Simulation summary

KNp$_{2}$Te$_{6}$ [Immm]
functional: r2SCAN+SOC
remark: doubtful: the k-mesh, or the interpolation on it, may be too coarse
largest atomic spin magnetic moment: 3.294 Bohr magnetons

CuPtAl$_{12}$ [R-3]
functional: EAM (force field)
remark: without LO-TO splitting
highest phonon wavenumber at q = 0 (without LO–TO splitting): 316 cm^-1

ZrSnS$_{2}$Se$_{2}$, freestanding sheet
functional: DFT-LDA
DOS near E$_{F}$ (about ±0.2 eV): 0.155 states/eV per atom

Te$_{2}$Se [P6$_{3}$mc], -1.5% uniaxial deformation along [0001]
functional: r2SCAN+rVV10
direction-averaged hole mass m$_{h}$ (harmonic mean): 0.265 m_0
strain energy: 0.628 meV per atom
σ (uniaxial, tension positive): -0.416 GPa

PdAgBr$_{6}$ [C2/m], biaxial ε$_{∥}$ = +1%, (001) plane
functional: rev-vdW-DF2
volume: 28.7 Å³/atom

CeY3Rh4P4 [C2], -1% biaxial strain in the (001) plane
functional: GGA-PBEsol
remark: doubtful: the average over energy may be far from the value at the Fermi level itself, and can even change the other way
DOS near E$_{F}$ (about ±0.4 eV): 0.912 states/eV per atom

ZrSnPtSe$_{6}$ [P3m1]
functional: DFT-LDA
calculated band gap: 0.00 eV

B$_{7}$N$_{3}$P$_{3}$As [Imm2]
functional: HSE
calculated band gap: 1.20 eV

TaMo8 [I4/mmm], at 6 GPa
functional: EAM (force field)
volume: 15.5 Å³/atom

Zr$_{2}$SiC [P6$_{3}$/mmc]
functional: GGA-PBEsol
DOS near E$_{F}$ (about ±0.2 eV): 0.345 states/eV per atom
Voigt–Reuss–Hill shear modulus: 102.4 GPa
isotropic Young's modulus in the Voigt–Reuss–Hill (VRH) scheme: 253.9 GPa
elastic tensor component C$_{11}$: 277.9 GPa
elastic tensor component C$_{12}$: 88.62 GPa
elastic tensor component C$_{13}$: 111.0 GPa

MoSTe [Imma]
functional: GGA-PBEsol
DOS near E$_{F}$ (about ±0.2 eV): 0.748 states/eV per atom

NbVN [P4/nmm]
functional: r²SCAN
remark: doubtful
elastic tensor component C$_{11}$: 502.9 GPa

MgS [P63mc], started as P63mc
functional: HSE
formation energy from the elements: -1.55 eV/atom
observed: MgS (rock salt, Fm-3m): formation enthalpy -346 kJ/mol, or -1.79 eV/atom

Sb$_{2}$Se$_{2}$Te [R-3m], -2% uniaxial deformation along [11-20]
functional: DD-RSH-CAM+SOC
calculated band gap: 0.50 eV

Zr$_{4}$N$_{2}$SbS [P-6m2]
functional: SevenNet-l3i5 (machine-learned potential)
remark: doubtful: it relaxed to a cell whose proportions differ from the given one's by over 8%; without LO-TO splitting
highest phonon wavenumber at q = 0 (without LO–TO splitting): 555 cm^-1

silver aluminum diselenide [P4$_{2}$/m]
functional: SevenNet-0 (machine-learned potential)
formation energy from the elements: -0.60 eV/atom

V$_{6}$CrGe [Pm-3], +1.2% uniaxial deformation along [001]
functional: r²SCAN
volume: 13.1 Å³/atom

Cu$_{4}$Hg$_{2}$SnGeSe$_{8}$ [Amm2], +0.75% shear, axes [010] and [100]
functional: r²SCAN
mean nearest-neighbour distance: 2.458 Å
maximum distance from Se to its first-shell neighbors: 2.708 Å

Ca2RuCoSn4 [Amm2], +1.5% biaxial strain in the (001) plane
functional: HISS+SOC
remark: doubtful: the cells may be in different spin or electronic states, so their differences needn't come from the stated change
DOS near E$_{F}$ (about ±0.2 eV): 0.433 states/eV per atom

Ba$_{2}$AgHg$_{4}$Sb$_{3}$ [P-4m2], keeping the Ba$_{2}$AgAu$_{4}$Sb$_{3}$ lattice
functional: BEEF-vdW
remark: doubtful
DOS near E$_{F}$ (about ±0.2 eV): 0.418 states/eV per atom

COTe [R3m]
functional: PBEsol+D3(BJ)
elastic tensor component C$_{33}$: 47.17 GPa
elastic tensor component C$_{44}$: 4.18 GPa
Hill-averaged Poisson ratio: 0.230

cadmium(II) selenide [Fm-3m]
functional: GGA-PBEsol
DOS near E$_{F}$ (about ±0.2 eV): 0.326 states/eV per atom
average v$_{F}$: 4.022 10⁵ m/s

TaW$_{5}$Ti [Fmm2]
functional: r²SCAN
volumetric mass density: 16.83 g/cm3
mean nearest-neighbour distance: 2.732 Å
unit-cell parameter a: 3.182 Å
unit-cell parameter b: 4.524 Å
lattice constant c: 31.47 Å
⟨d⟩ from the Ti site to its 8 NNs: 2.760 Å

Ba$_{2}$SrFe$_{3}$O$_{9}$ [P-3m1], +0.75% shear, axes [11-20] and [1-100]
functional: r2SCAN+rVV10
DOS near E$_{F}$ (about ±0.4 eV): 0.158 states/eV per atom
spin polarization near the Fermi level: 31.16 %
largest atomic spin magnetic moment: 3.405 Bohr magnetons

barium metaantimonate [C2/c]
functional: N12
conduction-band effective mass: 0.46 m_0

ZrFe$_{2}$Sn [Fm-3m], keeping the ZrRu$_{2}$Sn lattice
functional: SCAN
magnetic moment per atom: 1.08 Bohr magnetons per atom

Hf$_{3}$NbSe$_{8}$ [P-6m2]
functional: M06-SX
DOS near E$_{F}$ (about ±0.4 eV): 0.183 states/eV per atom

Hf$_{2}$ZnAl [Pmmm]
functional: MACE-MPA-0 (machine-learned potential)
bulk modulus B$_{0}$: 106 GPa

HgInGa$_{4}$S$_{8}$ [P-42m]
functional: GGA-PBEsol
volume: 22.7 Å³/atom

UNi$_{4}$Al [F-43m], biaxial ε$_{∥}$ = +2%, (001) plane
functional: GGA-PBEsol
strain energy: 7.032 meV per atom
average in-plane normal stress (+ tensile, − compressive): 4.146 GPa

Ta$_{3}$O$_{8}$ [Pmma], +1.5% uniaxial deformation along [010]
functional: HSEsol
DOS near E$_{F}$ (about ±0.4 eV): 0.321 states/eV per atom
strain energy: 5.881 meV per atom
σ (uniaxial, tension positive): 9.383 GPa

LuAgMo$_{2}$O$_{8}$ [P-3m1], under 5 GPa
functional: r²SCAN
conduction-band effective mass: 1.87 m_0